First-principles data

Crystal & Space group & Theory & Result \\
\hline
La4Ga2N & I4/mmm & r²SCAN & average Bader charge of La 1.35 e; average Bader charge of Ga -1.79 e; average Bader charge of N -1.82 e \\
V6Cr5Ir & Immm & r²SCAN & average Bader charge of V 0.62 e; average Bader charge of Cr -0.31 e; average Bader charge of Ir -2.19 e \\
YZr3F15 & P-1 & r²SCAN & average Bader charge of Y 2.45 e; average Bader charge of Zr 2.93 e; average Bader charge of F -0.75 e \\
CaOBr$_{2}$ & Cm, #8 & r²SCAN & average Bader charge of Ca 1.59 e; average Bader charge of O -1.08 e; average Bader charge of Br -0.26 e \\
ZrBi$_{2}$SrO$_{6}$ & R3, #146 & r²SCAN & average Bader charge of Sr 1.61 e; average Bader charge of Bi 1.89 e; average Bader charge of Zr 2.61 e; average Bader charge of O -1.33 e \\
CsBa2(N3)5 & Pnma & r²SCAN & average Bader charge of Cs 0.90 e; average Bader charge of Ba 1.66 e; average Bader charge of N -0.28 e \\
NiK$_{6}$Si$_{2}$O$_{8}$ & P$\bar{1}$, #2 & r2SCAN+U & average Bader charge of K 0.84 e; average Bader charge of Ni 0.95 e; average Bader charge of Si 3.27 e; average Bader charge of O -1.57 e \\
Mg$_{2}$Y$_{3}$Ca & P4/mmm, #123 & r²SCAN & average Bader charge of Ca 1.07 e; average Bader charge of Y 0.40 e; average Bader charge of Mg -1.14 e \\
NiZr$_{2}$N & Cmcm, #63 & r²SCAN & average Bader charge of Zr 1.66 e; average Bader charge of Ni -1.35 e; average Bader charge of N -1.97 e \\
InCu$_{2}$Se$_{3}$ & Cc, #9 & r²SCAN & average Bader charge of Cu 0.47 e; average Bader charge of In 1.10 e; average Bader charge of Se -0.68 e \\
C$_{12}$H$_{10}$CdN$_{2}$O$_{4}$ & I4$_{1}$22, #98 & r2SCAN+rVV10 & average Bader charge of N -1.34 e; average Bader charge of H 0.10 e; average Bader charge of Cd 1.36 e; average Bader charge of C 0.45 e; average Bader charge of O -1.27 e \\
IrTa$_{4}$ & I4/m, #87 & r²SCAN & average Bader charge of Ta 0.44 e; average Bader charge of Ir -1.75 e \\
MnSc$_{2}$Si$_{3}$ & P6$_{3}$/mmc, #194 & r²SCAN & average Bader charge of Sc 1.40 e; average Bader charge of Mn -0.12 e; average Bader charge of Si -0.89 e \\
InZr$_{5}$ & P$\bar{6}$2m, #189 & r²SCAN & average Bader charge of Zr 0.24 e; average Bader charge of In -1.19 e \\
LaYIn6 & P4/mmm & r²SCAN & average Bader charge of La 1.21 e; average Bader charge of Y 1.46 e; average Bader charge of In -0.45 e \\
SrMgSbF & P4/nmm & r²SCAN & average Bader charge of Sr 1.62 e; average Bader charge of Mg 1.55 e; average Bader charge of Sb -2.28 e; average Bader charge of F -0.89 e \\